First-principles data

Calculations on the reaction SiH3CH3* → SiH2CH3* + H* on Si-terminated tetragonal MoSi2(112) precovered with 16.9 F per nm² (1.24 nm² cell) with RPBE//rev-vdW-DF2 (remark: the layer has a lower arrangement that the search missed; the surface itself rearranges; the layer rearranges into a higher form than its reference, and a lower one may exist; may include a further rebuilding of the surface; only an estimate, as no saddle converged) yield a transition-state energy relative to the gas-phase reactant of 2.15 eV.